With r²SCAN, we obtain for a Ga atom (bonded to 4 O at 1.82 to 1.86 Å) in amorphous phase of In-Ga-Zn-O with 1:2:1 cation stoichiometry (quenched sample no. 7, free of defects) (remark: such values missed their lab check; a learned potential made the glass) a quadrupole coupling C_Q of ⁷¹Ga of 11.9 MHz and a field-gradient asymmetry η of 0.42.

With LAK on r2SCAN geometries, we obtain for a Ga atom (bonded to 4 O; 2.94 Å from the defect) at interstitial H (charge -1; as H on metal; nearest metals Ga at 1.5 Å, Zn at 2.1 Å, Ga at 2.5 Å, Ga at 2.8 Å and Ga at 2.9 Å) in a-GaZnO (Ga:Zn = 5:1) (remark: such values missed their lab check; a learned potential made the glass; usually not the lowest form at this charge) a quadrupole coupling C_Q of ⁷¹Ga of -15.1 MHz.

With r²SCAN, we obtain for a Ga atom (bonded to 4 O; to 6 O without the defect; 2.24 Å from the defect) at an O vacancy (charge +2; the missing O was bonded to 2 In and 1 Ga; nearest metals In at 2.1 Å, Ga at 2.2 Å, In at 2.5 Å, In at 2.9 Å and In at 3.1 Å) in amorphous In-Ga oxide (In:Ga = 1:2) (remark: such values missed their lab check; a learned potential made the glass; includes a lasting rearrangement of the glass) a quadrupole coupling C_Q of ⁷¹Ga of 17.3 MHz and a field-gradient asymmetry η of 0.26.

With HSE06 on r2SCAN geometries, we obtain for a Ga atom (bonded to 4 O and 1 H; to 5 O without the defect; 2.02 Å from the defect) at an O vacancy holding one H (charge +1; as H on metal; the missing O was bonded to 3 Ga; nearest metals Ga at 2.0 Å, Ga at 2.0 Å, Ga at 2.2 Å, Ga at 3.1 Å and Ga at 3.3 Å) in amorphous Ga2O3 (remark: such values missed their lab check; a learned potential made the glass) a quadrupole coupling C_Q of ⁷¹Ga of 14.1 MHz.

Calculations on a Ga atom (bonded to 4 O; 3.28 Å from the defect) at an O vacancy (charge 0; the missing O was bonded to 4 In; nearest metals In at 1.7 Å, In at 2.1 Å, In at 2.1 Å, In at 2.3 Å and Ga at 3.3 Å) in amorphous phase of In-Ga-Zn-O with 3:2:1 cation stoichiometry with HSE06 on r2SCAN geometries (remark: such values missed their lab check; a learned potential made the glass) yield a quadrupole coupling C_Q of ⁷¹Ga of -18.3 MHz.

Calculations on a Ga atom (bonded to 3 O and 1 H; to 4 O without the defect; 1.63 Å from the defect) at an O vacancy holding one H (charge +1; as H on metal; the missing O was bonded to 1 In and 2 Ga; nearest metals Ga at 1.6 Å, Ga at 2.0 Å, In at 2.5 Å, Ga at 3.3 Å and Ga at 3.6 Å) in a-InGaO (In:Ga = 1:5) with LAK on r2SCAN geometries (remark: such values missed their lab check; a learned potential made the glass) yield a quadrupole coupling C_Q of ⁷¹Ga of 31.8 MHz.

With LAK on r2SCAN geometries, we obtain for a Ga atom (bonded to 4 O; 3.25 Å from the defect) at an O vacancy holding one H (charge +1; as H on metal; the missing O was bonded to 3 In; nearest metals In at 2.0 Å, In at 2.1 Å, In at 2.3 Å, Zn at 2.8 Å and Ga at 3.3 Å) in amorphous phase of In-Ga-Zn-O with 3:1:1 cation stoichiometry (remark: such values missed their lab check; a learned potential made the glass; includes a lasting rearrangement of the glass) a quadrupole coupling C_Q of ⁷¹Ga of -17.3 MHz.

With HSE06 on r2SCAN geometries, we obtain for a Ga atom (bonded to 4 O at 1.82 to 1.90 Å) (the 3rd highest in coupling of 4 such) in a-GaZnO (Ga:Zn = 2:1) (quenched sample no. 7, free of defects) (remark: such values missed their lab check; a learned potential made the glass) a quadrupole coupling C_Q of ⁷¹Ga of 13.4 MHz.